DFT results

r2SCAN+rVV10 predicts that HfI₄ on a (2×1)-O overlayer at threefold hollows on Mo(110), θ_O = 1/2 ML (0.89 intact molecules per nm²) has a Q_Bader(adsorbate), net of 0.38 e and a change in surface work function due to the adsorbate of -0.07 eV.

rev-vdW-DF2 predicts that NCCN adsorbed on the Ru(0001) surface has an adsorbate net charge from Bader charge analysis of -1.01 e, a ΔWF on adsorption, 1.02 nm² per adsorbate of 0.76 eV and a highest-frequency harmonic mode of the adsorbate of 2190 1/cm.

rev-vdW-DF2 predicts that CHC(C)O adsorbed on the Ir(211) surface has an adsorbate net charge from Bader charge analysis of -0.65 e, a ΔWF on adsorption, 1.09 nm² per adsorbate of 0.34 eV and a highest-frequency harmonic mode of the adsorbate of 2972 1/cm.

rev-vdW-DF2 predicts that H₂O adsorbed on Rh(111) with an O precoverage of 11.9 nm⁻² (cell cross-section 1.01 nm^2) has an adsorbate net charge from Bader charge analysis of 0.13 e, a ΔΦ (after minus before adsorption) of -0.68 eV and a highest-frequency harmonic mode of the adsorbate of 3606 1/cm.

r2SCAN+rVV10 gives RuCp2 adsorbed on hydroxylated wurtzite ZnO(10-10), with 3.0 terminal OH, 3.0 bridging OH and 3.0 H2O per nm² (0.75 intact molecules per nm²) a Q_Bader(adsorbate), net of 0.02 e and a VL shift upon adsorption of -0.18 eV.

r2SCAN+rVV10 predicts that [AlMe2Cl]2 adsorbed on bare Cu(111) (0.67 intact molecules per nm²) (remark: at best metastable, as a reacted form is lower in r2SCAN+rVV10) has a Q_Bader(adsorbate), net of -0.04 e and a change in surface work function due to the adsorbate of -0.44 eV.

r2SCAN+rVV10 predicts that H₂/TiN(100), clean surface (0.86 intact molecules per nm²) has a Q_Bader(adsorbate), net of -0.02 e and a change in surface work function due to the adsorbate of -0.11 eV.

r2SCAN+rVV10 predicts that HNMe2 adsorbed on bare rutile TiO2(110) (coverage 0.87 per nm², intact) has a Q_Bader(adsorbate), net of 0.14 e and a VL shift upon adsorption of -0.87 eV.

r2SCAN+rVV10 gives NMe3 adsorbed on bare Ge(100), with buckled dimers (p(2×2)) (0.78 intact molecules per nm²) a Q_Bader(adsorbate), net of 0.11 e and a VL shift upon adsorption of -0.93 eV.

rev-vdW-DF2 gives Ru(tmm)(CO) adsorbed on Al-terminated RuAl(100) (tmm: trimethylenemethane) an adsorbate net charge from Bader charge analysis of -2.11 e, a ΔWF on adsorption, 1.07 nm² per adsorbate of 0.41 eV and a highest-frequency harmonic mode of the adsorbate of 3136 1/cm.

rev-vdW-DF2 predicts that CHNH adsorbed at the Ru/Si-terminated (110) face of CsCl-type RuSi has an adsorbate net charge from Bader charge analysis of -0.30 e, a ΔWF on adsorption, 0.97 nm² per adsorbate of -0.68 eV and a highest-frequency harmonic mode of the adsorbate of 3354 1/cm.

rev-vdW-DF2 predicts that CH₃O adsorbate on TaSi₂(101̄2), Si-terminated has an adsorbate net charge from Bader charge analysis of -0.80 e, a ΔWF on adsorption, 1.53 nm² per adsorbate of -0.45 eV and a highest-frequency harmonic mode of the adsorbate of 3039 1/cm.

r2SCAN+rVV10 predicts that Hf(MeCp)2Me(OMe) adsorbed on bare β-Mo2N(001) (0.69 intact molecules per nm²) (remark: partly dissociated, with a bond stretched by over 18%; the surface is metastable, as it has a lower form; at best metastable, as a reacted form is lower in r2SCAN+rVV10) has a Q_Bader(adsorbate), net of -0.63 e and a change in surface work function due to the adsorbate of -0.77 eV.

rev-vdW-DF2 predicts that TaHCp adsorbed on N-terminated ε-TaN(10-11) has an adsorbate net charge from Bader charge analysis of 0.46 e, a ΔWF on adsorption, 1.12 nm² per adsorbate of -0.34 eV and a highest-frequency harmonic mode of the adsorbate of 3160 1/cm.

r2SCAN+rVV10 gives 3-hexyne adsorbed on hydroxylated monoclinic ZrO2(-111), with 4.5 bridging OH per nm² (0.75 intact molecules per nm²) a Q_Bader(adsorbate), net of 0.01 e and a VL shift upon adsorption of -0.22 eV.

rev-vdW-DF2 gives Mo(PF₃)₃ adspecies on the Si termination of tetragonal MoSi₂(112) an adsorbate net charge from Bader charge analysis of -0.19 e, a ΔWF on adsorption, 1.65 nm² per adsorbate of 0.34 eV and a highest-frequency harmonic mode of the adsorbate of 858 1/cm.

rev-vdW-DF2 predicts that SiClN(CH₃)₂ on the Si-terminated (111) surface of C54-phase TiSi₂ has an adsorbate net charge from Bader charge analysis of -0.40 e, a ΔWF on adsorption, 1.36 nm² per adsorbate of -0.58 eV and a highest-frequency harmonic mode of the adsorbate of 3008 1/cm.

r2SCAN+rVV10 predicts that SiF₄ on clean α-Al₂O₃(0001) (0.73 intact molecules per nm²) (remark: partly dissociated, with a bond stretched by over 18%; a bond of the surface opens) has a Q_Bader(adsorbate), net of -0.10 e and a VL shift upon adsorption of 0.39 eV.

rev-vdW-DF2 predicts that the Co(CO)₃ adsorbate on the Co/Si-terminated CoSi(100) facet (remark: some starts fell apart, so it may be short-lived) has an adsorbate net charge from Bader charge analysis of -0.68 e, a ΔWF on adsorption, 1.17 nm² per adsorbate of 0.62 eV and a highest-frequency harmonic mode of the adsorbate of 2007 1/cm.

r2SCAN+rVV10 gives SiMe3(OH) adsorbed on α-cristobalite SiO2(101) with 4.9 single silanols per nm² (0.61 intact molecules per nm²) a Q_Bader(adsorbate), net of 0.04 e and a VL shift upon adsorption of -0.36 eV.

rev-vdW-DF2 gives SiH2N(CH3)2 adsorbed on Si-terminated PtSi(011) (axes b < a < c) an adsorbate net charge from Bader charge analysis of 0.11 e, a ΔWF on adsorption, 1.58 nm² per adsorbate of -0.71 eV and a highest-frequency harmonic mode of the adsorbate of 3036 1/cm.

r2SCAN+rVV10 predicts that Mo(NtBu)2(NMe2)2 adsorbed on bare W(110) (0.67 intact molecules per nm²) (remark: partly dissociated, with a bond stretched by over 18%; at best metastable, as a reacted form is lower in r2SCAN+rVV10) has a Q_Bader(adsorbate), net of -1.63 e and a change in surface work function due to the adsorbate of -1.71 eV.

rev-vdW-DF2 gives CCN adsorbate on the aluminum-terminated (001) face of θ-CuAl₂ an adsorbate net charge from Bader charge analysis of -2.45 e, a ΔWF on adsorption, 1.46 nm² per adsorbate of 0.26 eV and a highest-frequency harmonic mode of the adsorbate of 1890 1/cm.

r2SCAN+rVV10 predicts that NH₂ on fluorinated m-HfO₂(001) (7.6 bridging F/nm²) (0.95 intact molecules per nm²) (remark: one of several forms of this termination; the surface is metastable, as it has a lower form) has a Q_Bader(adsorbate), net of 0.06 e, a VL shift upon adsorption of -0.74 eV and a size of the Hirshfeld-partitioned spin moment on the adsorbed species of 0.92 Bohr magnetons.